BaSr2NiO4 (barium strontium nickel oxide) [C2/c], pressure: 2.5 GPa | rigid-ion Morse (force field) | lowest ω_opt(Γ) (< 0 if imaginary): -28.72 cm⁻¹
intermetallic Hf2RuAu [Fm-3m] | SevenNet-l3i5 (machine-learned potential) | formation energy per atom: -0.51 eV atom⁻¹
ε-tantalum nitride [P-62m], pressure: 2 GPa | DFT-PBEsol | DOS near EF (about ±0.2 eV): 0.096 states/eV per atom
SrAuSF [P4/nmm] | r2SCAN+SOC | average volume per atom: 18.6 Å³ per atom
Ta4Te5Se3 [Cm] | rVV10 | compression modulus: 37 GPa
intermetallic Be2Zr [P6/mmm] | MS-B86bl | DOS near EF (about ±0.2 eV): 0.611 states/eV per atom | average Fermi velocity: 4.242 10⁵ m/s
BaLaZn3In [P3m1] | DFT-PBEsol (remark: doubtful: the cell and its end members may not have kept one structure) | alloy formation enthalpy from the P6/mmm parent compounds BaLaZn4 and BaLaIn4: -14.18 meV/atom
Cu5Ge (copper germanide) [R32], +1.6% (0001) biaxial strain | hybrid DFT (HSE06) | theoretical band gap: 0.00 eV
intermetallic CdAl2 [Fm-3m] | DFT (r2SCAN) | DOS near EF (about ±0.2 eV): 0.291 states/eV per atom | average Fermi velocity: 11.20 10⁵ m/s
Cs2SbOF5 [I4mm] | r2SCAN+D3(BJ)-ATM | total (electronic + ionic) dielectric constant: 5.3
zinc silicon nitride [R-3m], ε = +1% along [11-20], all other strain components zero | hybrid DFT (HSE06) | theoretical band gap: 3.59 eV
BaCa3Si8 (barium calcium silicide) [R32] | MACE-MPA-0 (machine-learned potential) | compression modulus: 62 GPa
SrYAuSeTe2 [Cmcm] | DFT-PBEsol | formation energy per atom: -1.29 eV atom⁻¹
TiIrCoAl [F-43m], on the lattice of HfIrCoAl | DFT (r2SCAN) (remark: without LO-TO splitting) | highest Γ-point phonon frequency: 274 cm⁻¹
indium nitride [F-43m], -2.4% uniaxial deformation along [111] | DFT (LDA) | E(ε) − E(0): 5.825 meV/atom | applied uniaxial stress (σ > 0 for tension): -4.938 GPa
IrGe2 (iridium germanide) [Fm-3m] | MS0 | formation energy per atom: -0.31 eV atom⁻¹